PBEsol on r2SCAN geometries predicts that aluminum replacing tantalum (Al_Ta) in Ta₂C (space group P3̄m1) (remark: not checked against measurements) has a solution energy (against bulk Al and bulk Ta) of 1.81 eV. RPBE on r2SCAN geometries gives silicon replacing titanium (Si_Ti) in TiN (space group Fm3̄m) (chemical potentials bounded by the elemental phases or spontaneous vacancy formation, competing compounds not considered) (remark: not checked against measurements) a solution energy (Ti-rich, Si from bulk Si) of 2.56 eV and a solution energy (N-rich, Si from bulk Si) of 0.79 eV. HSE06 on r2SCAN geometries gives an extra Ga atom in fluorosilicate glass (SiOF) with 7% F (charge +2, Fermi level at mid-gap, mean over cells' lowest sites) (remark: not checked against measurements; the glass is a bond-switching model) a solution energy (against a free Ga atom) of 1.30 eV. PBE0-D3(BJ) on r2SCAN+rVV10 geometries predicts that one CH4 molecule in methyl-terminated OSG (SiCOH) with Me/Si ≈ 0.33 (Si₃₀C₁₀O₅₅H₃₀ cell) (lowest-energy site in one cell, centered 2.38 Å from the nearest atom of the pristine glass, shortest H–H contact 2.27 Å) (remark: not checked against measurements; the glass is a bond-switching model) has a solution energy (from the free gas, negative if bound) of -0.28 eV. RPBE on rescaled r2SCAN geometries gives one boron atom captured by a single vacancy in W (space group Im3̄m) (B–W coordination number 5, vacancy formation term included, B chemical potential of α-rhombohedral boron) (remark: not checked against measurements) a solution energy (without zero-point energy) of 2.65 eV. RPBE on r2SCAN geometries gives zinc replacing titanium (Zn_Ti) in TiC (space group Fm3̄m) (remark: not checked against measurements) a solution energy (against bulk Zn and bulk Ti) of 6.12 eV. r²SCAN gives one excess Be atom in hydrogenated a-SiCN at 39 at.% H (charge +1, Fermi level at the gap centre, ⟨lowest-energy site⟩ averaged over the simulation cells) (remark: not checked against measurements; the glass is a bond-switching model; charge or spin leaves the guest in some cells) a solution energy (against bulk Be) of 1.33 eV and a solution energy (against a free Be atom) of -2.46 eV. r2SCAN+rVV10 predicts that one H2 molecule in amorphous SiO₂ network averaging 1/6 OH group per Si atom (model stoichiometry Si₃₆O₇₅H₆) (at the minimum-energy site of one simulation cell, centre 3.18 Å from the closest atom of the guest-free glass, closest contact H···O = 2.96 Å) (remark: not checked against measurements; the glass is a bond-switching model) has a solution energy (from the free gas, negative if bound) of -0.14 eV and a zero-point correction to the solution energy of 0.05 eV. RPBE on r2SCAN geometries gives Li interstitial in a-WN (initially placed in the largest voids and relaxed, averaged over sites) (remark: not checked against measurements; a learned potential made the glass) a solution energy (against bulk Li) of -0.97 eV. PBEsol on r2SCAN geometries gives tungsten replacing vanadium (W_V) in V₂N (space group P3̄1m) (chemical potentials bounded by the elemental phases or spontaneous vacancy formation, competing compounds not considered) (remark: not checked against measurements) a solution energy (V-rich, W from bulk W) of 1.28 eV and a solution energy (N-rich, W from bulk W) of -0.41 eV. r2SCAN+rVV10 predicts that one Ne atom in SiO₂ (amorphous, ordinary density, from bond switching) (at the minimum-energy site of one simulation cell, centre 3.1 Å from the closest atom of the guest-free glass, closest contact Ne···O = 3.10 Å) (remark: not checked against measurements; the glass is a bond-switching model) has a solution energy (from the free gas, negative if bound) of -0.17 eV and a zero-point correction to the solution energy of 0.01 eV. r2SCAN+rVV10 gives one N2 molecule in organosilicate glass (SiCOH) with one methyl group to each Si (modelled as Si22C22O33H66) (at one cell's lowest site, centred 2.64 Å from the nearest atom of the undisturbed glass, closest contact N to H 2.56 Å) (remark: not checked against measurements; the glass is a bond-switching model) a solution energy (from the free gas, negative if bound) of -0.23 eV and a zero-point correction to the solution energy of 0.03 eV. HSE06 on r2SCAN geometries predicts that an interstitial In atom in a-SiOₓ (x = 1.5) (charge +1, Fermi level at the gap centre, ⟨lowest-energy site⟩ averaged over the simulation cells) (remark: not checked against measurements; the glass is a bond-switching model) has a solution energy (against a free In atom) of -1.06 eV. r²SCAN gives an interstitial In atom in amorphous hydrogenated silicon nitride, a-SiN:H, containing 20 at.% H (charge +3, Fermi level at the gap centre, ⟨lowest-energy site⟩ averaged over the simulation cells) (remark: not checked against measurements; the glass is a bond-switching model; the guest binds to a flaw of the glass in some cells) a solution energy (against bulk In) of 5.11 eV and a solution energy (against a free In atom) of 2.72 eV. rev-vdW-DF2 on r2SCAN+rVV10 geometries predicts that one H2O molecule in amorphous-phase Ta₃N₅ (at the minimum-energy site of one simulation cell, centre 2.36 Å from the closest atom of the guest-free glass, closest contact H···N = 1.85 Å) (remark: not checked against measurements; a learned potential made the glass; bonds of the glass change; for the intact gas, which may also react with the glass) has a solution energy (from the free gas, negative if bound) of -0.57 eV. RPBE on r2SCAN geometries gives tin replacing silicon (Sn_Si) in NiSi (space group Pnma) (remark: not checked against measurements) a solution energy (against bulk Sn and bulk Si) of 1.25 eV. RPBE on r2SCAN geometries gives silver replacing molybdenum (Ag_Mo) in Mo₂N (space group I4₁/amd) (remark: not checked against measurements; the host's order may not be its lowest; the perfect host can distort, which makes this less sure; the ideal crystal is unstable in this method; may not be converged with the cell's size) a solution energy (against bulk Ag and bulk Mo) of 1.40 eV. PBEsol on r2SCAN geometries gives Ag on Ni's site in NiAl (space group Pm-3m) (remark: not checked against measurements) a solution energy (against bulk Ag and bulk Ni) of 1.63 eV. r²SCAN gives copper replacing silicon (Cu_Si) in Ti₃SiC₂ (space group P6₃/mmc) (remark: not checked against measurements) a solution energy (against bulk Cu and bulk Si) of 1.13 eV. PBEsol on r2SCAN geometries gives interstitial Al in CoSi2 (space group Fm-3m) (remark: not checked against measurements) a solution energy (against bulk Al) of 0.97 eV. r²SCAN gives N trapped at a vacancy in Ru (space group P63/mmc) (N next to 3 Ru, including the vacancy's formation, N taken from NH3 with release of H2) (remark: not checked against measurements) a solution energy (without zero-point energy) of 4.39 eV and a solution energy (with zero-point energy) of 3.95 eV. HSE06 on r2SCAN geometries predicts that an extra Co atom in hydrogenated amorphous silicon nitride (SiN:H) with 20% H (charge +2, Fermi level at mid-gap, mean over cells' lowest sites) (remark: not checked against measurements; the glass is a bond-switching model; the glass settled further in some cells; the guest binds to a flaw of the glass in some cells; this method may prefer other sites) has a solution energy (against a free Co atom) of -1.34 eV. RPBE on rescaled r2SCAN geometries predicts that an oxygen interstitial defect (Oᵢ) in Ni₃Si (space group Pm3̄m) (energetically preferred site, O with 1 Si and 3 Ni neighbors, referenced to O₂ gas) (remark: not checked against measurements) has a solution energy (without zero-point energy) of 1.27 eV and a solution energy (with zero-point energy from r2SCAN) of 1.34 eV. PBEsol on rescaled r2SCAN geometries predicts that a nitrogen interstitial defect (Nᵢ) in Mo (space group Im3̄m) (N absorbed from N₂ gas into its preferred site, coordinated to 6 Mo) (remark: the same calculation in r2SCAN missed its lab check on heats of solution) has a solution energy (without zero-point energy) of 0.29 eV and a solution energy (with zero-point energy from r2SCAN) of 0.31 eV. r²SCAN predicts that an extra Cu atom in organosilicate low-k glass (SiCOH) with one methyl group bonded to each Si (charge +1, Fermi level at the gap centre, ⟨lowest-energy site⟩ averaged over the simulation cells) (remark: not checked against measurements; the glass is a bond-switching model) has a solution energy (against bulk Cu) of 2.37 eV and a solution energy (against a free Cu atom) of -1.52 eV. r²SCAN predicts that an interstitial Na atom in phosphosilicate glass with P/Si ratio 1/8 (charge +1, Fermi level at the gap centre, ⟨lowest-energy site⟩ averaged over the simulation cells) (remark: not checked against measurements; the glass is a bond-switching model) has a solution energy (against bulk Na) of -2.07 eV and a solution energy (against a free Na atom) of -3.15 eV. optB86b-vdW on r2SCAN geometries gives silicon replacing molybdenum (Si_Mo) in MoN (space group Pnma) (remark: not checked against measurements; the perfect host can distort, which makes this less sure; may not be converged with the cell's size) a solution energy (against bulk Si and bulk Mo) of 1.77 eV. PBE0-D3(BJ) on r2SCAN+rVV10 geometries gives one CO2 molecule in hydrogenated amorphous silicon carbonitride (SiCN:H) with 39% H (modelled as Si36N22C28H54) (at one cell's lowest site, centred 2.77 Å from the nearest atom of the undisturbed glass, closest contact O to H 2.52 Å) (remark: not checked against measurements; the glass is a bond-switching model; for the intact gas, which may also react with the glass) a solution energy (from the free gas, negative if bound) of -0.43 eV. RPBE on r2SCAN geometries gives cobalt replacing carbon (Co_C) in Ta₂AlC (space group P6₃/mmc) (remark: not checked against measurements) a solution energy (against bulk Co and diamond) of 4.64 eV. r2SCAN on r2SCAN+rVV10 geometries gives one Cl2 molecule in hydrogenated amorphous silicon carbide (SiC:H) with 42% H (modelled as Si40C44H60) (at one cell's lowest site, centred 2.17 Å from the nearest atom of the undisturbed glass, closest contact Cl to H 1.90 Å) (remark: not checked against measurements; the glass is a bond-switching model; for the intact gas, which may also react with the glass) a solution energy (from the free gas, negative if bound) of 0.22 eV. r²SCAN predicts that He trapped at a vacancy in Cu (space group Fm-3m) (He next to 12 Cu, including the vacancy's formation, He taken from He gas) (remark: not checked against measurements) has a solution energy (without zero-point energy) of 2.73 eV and a solution energy (with zero-point energy) of 2.80 eV. r2SCAN+rVV10 predicts that one NH3 molecule in amorphous silicon oxycarbide with 9% C and no H (modelled as Si42C10O64) (at one cell's lowest site, centred 2.31 Å from the nearest atom of the undisturbed glass, closest contact N to Si 2.00 Å) (remark: not checked against measurements; the glass is a bond-switching model; for the intact gas, which may also react with the glass) has a solution energy (from the free gas, negative if bound) of -1.10 eV and a zero-point correction to the solution energy of 0.17 eV.